DFT results

At the DFT (r2SCAN) level, TaWN (P4/nmm, #129) shows a formation energy from the elements of -0.83 eV/atom.

According to r2SCAN+rVV10, C6H12N2O2S (P-1, #2) has an average atomic basin volume of carbon from Bader analysis of 7.2 Å^3, an average atomic basin volume of hydrogen from Bader analysis of 5.1 Å^3, an average atomic basin volume of oxygen from Bader analysis of 15.4 Å^3, an average atomic basin volume of nitrogen from Bader analysis of 12.3 Å^3 and an average atomic basin volume of sulfur from Bader analysis of 30.4 Å^3.

At the DFT (r2SCAN) level, Mg3NiAg2In3 (P-62m, #189) shows an average Bader charge of Mg of 1.55 e, an average Bader charge of Ni of -0.85 e, an average Bader charge of Ag of -1.37 e and an average Bader charge of In of -0.36 e.

According to r2SCAN with spin–orbit coupling, V5Al2 (C2/m, #12) has a MAE/V of 0.063 MJ/m³ and a magnetocrystalline anisotropy energy of 0.0097 meV per magnetic atom.

According to r2SCAN+U, Na2CuNiF6 (P21/c) has a formation energy from the elements of -2.46 eV/atom.

According to DFT (r2SCAN), NaNbAs2O7 (P1, #1) has a formation energy from the elements of -1.94 eV/atom.

According to DFT (r2SCAN), Sc2ZrAlN (P4/mmm, #123) has an elastic constant C11 of 249 GPa, an elastic constant C12 of 56.1 GPa, an elastic constant C13 of 67.5 GPa, an elastic constant C33 of 279 GPa, an elastic constant C44 of 86.1 GPa and an elastic constant C66 of 92.9 GPa.

At the r2SCAN+U shifted to the HSE06 gap level, Cs2NiU3O12 (R-3m) shows a calculated absorption onset energy minus bandgap of 0.10 eV, a direct absorption edge (α = 10 μm⁻¹) of 2.64 eV, a direct absorption coefficient at 589 nm of 0.00 per μm and a theoretical maximum power conversion efficiency of a 0.5 μm thick solar cell from direct absorption of 13.8 %.

At the DFT (r2SCAN) level, BaSr2In2O6 (I4mm, #107) shows an average Bader charge of Ba of 1.53 e, an average Bader charge of Sr of 1.61 e, an average Bader charge of In of 1.84 e and an average Bader charge of O of -1.40 e.

According to hybrid DFT (HSE06), ZnAlBS4 (I-4) has a calculated direct gap Eg^dir of 4.11 eV and a calculated band gap with SOC of 4.07 eV.

At the DFT (r2SCAN) level, HfNb2Cr8Al (R3m, #160) shows a dNN(Cr–Cr) of 2.43 Å, a nearest-neighbour bond length d(Hf–Cr) of 2.83 Å, a nearest-neighbour bond length d(Nb–Cr) of 2.84 Å and a nearest-neighbour bond length d(Cr–Al) of 2.86 Å.

At the DFT (r2SCAN) level, Y2Mg2Cu3 (C2/m, #12) shows a color coordinate L* of 79, a color coordinate a* of 1, a color parameter b* of 4 and a C*ab of 4.